First-principles data

Within DFT (r2SCAN), rhombohedral CaHf3Se6Cl2 in R-3m is found to have a calculated smallest direct band-gap energy Eg,dir of 1.83 eV.

CdV2O2Cl4 in P21/c was studied in hybrid DFT (HSE06), where its calculated smallest direct band-gap energy Eg,dir equals 3.14 eV.

monoclinic Cs3Zr2Cl9 in C2/m (no spin) was studied in r2SCAN+rVV10, where its calculated smallest direct band-gap energy Eg,dir equals 0.88 eV.

Within hybrid DFT (HSE06), MoTeSe in P3m1 is found to have a calculated smallest direct band-gap energy Eg,dir of 0.30 eV.